Crystal  Space group  Case  Theory  Remark  Result
AlIn2NiIr2Ti3  Amm2, #38  -  HSE06 hybrid DFT  -  theoretical band gap 0.00 eV
SrAlSiH  -  (11-20) film, about 8 Å thick  mBEEF  -  ionization energy 4.33 eV
BiCaBaBr (10-11) surface  R-3m, #166  4.5 Å film  DFT (PBEsol)  -  electron affinity 2.71 eV
Zn4AuZr  P6/mmm, #191  point defect Zn_Zr^0, 36-atom cell, from the pure elements  HSE06 hybrid DFT  doubtful: it includes the strain energy of another functional's geometry  defect formation energy 1.81 eV
Ni6Ir2Mn (001) surface  P-1, #2  5.4 Å film  r2SCAN meta-GGA  not the ground state  net moment 1.04 μB/atom
Ag3Au2La4  P-3m1, #164  -  DFT (PBEsol)  -  elastic constant C33 75.06 GPa; elastic constant C44 14.95 GPa; Poisson's ratio (Hill average) 0.371; longitudinal speed of sound in a polycrystal 3.043 km/s; transverse speed of sound in a polycrystal 1.380 km/s; elastic Debye temperature 159.3 K
Al3Ga2N4P  R3m, #160  -  HSE06 hybrid DFT  -  density of states within about 0.4 eV of the Fermi level 0.047 states/eV per atom
A15 V3Pt  Pm-3n  W substituting for Pt, 1 in 8  HSE06 hybrid DFT  -  substitution energy 1.04 eV